[HSE06 hybrid DFT] rhombohedral CdSiCl6 (space group #146): computed Eg = 4.98 eV
[PET-MAD-S 1.6 (machine-learned potential)] trigonal SrGaGeH (space group #156), Na_Sr defect, 1 in 9: substitution energy E_sub = 1.66 eV
[PET-OMAD-S (machine-learned potential)] trigonal Ta2NbC3 (10-10) (space group #164), 10.8 Å film: E_surf = 3.63 J/m^2
[HSE06 hybrid DFT] elpasolite Cs2KCrF6: largest atomic spin magnetic moment = 2.858 μ_B
[DFT (PBE)] InAlGaN3 (space group Pmm2), neutral Ga vacancy, 24-atom cell, from the pure elements: defect formation enthalpy ΔHf = 6.98 eV
[DFT (PBE)] HfSSe (space group P3m1), sheet, 1 layer: EA = 5.07 eV
[DFT (PBEsol)] monoclinic PbZnO2 (010) (space group #11), 9.2 Å film (remark: doubtful: the cells may differ in a second way, such as a distortion that only some of them made, so their differences needn't come from the stated change): E_vac − E_VBM = 5.22 eV
[DFT (PBEsol)] Zn2SeTe (space group P3m1): single-crystal elastic constant C44 = 20.85 GPa